Computed values

At the B2GP-PLYP-D3(BJ)//ωB97X-D3(BJ) level, Ru(CO)4(NH3)(g) dissociating to Ru(CO)4(g) and NH3(g) (remark: not checked against measurements) shows a bond dissociation energy at 0 K of 0.92 eV.
According to ωB97M-V//ωB97X-D3(BJ), e + GaClBr2 → Cl + GaBr2+ + 2e (dissociative ionization, gas phase) (remark: not checked against measurements) has a thermochemical threshold energy at 0 K of 11.86 eV.